Computed values

Q: What does r2SCAN meta-GGA give for Hf10PdC8S4 (space group P2/m) (remark: the magnetic order is undecided)?
A: The magnetic moment is 0.0 μB per atom.

Task: estimate the r2SCAN meta-GGA result for RaSr2(O2)3 (space group P-1).
Answer: magnetic moment 0.0 μB per atom

Q: What does r2SCAN+rVV10 give for Na3Al2H9 (space group P63/m)?
A: The magnetic moment is 0.0 μB per atom.

Task: estimate the r2SCAN+rVV10 result for Na2CS3 (space group C2/c).
Answer: magnetic moment 0.0 μB per atom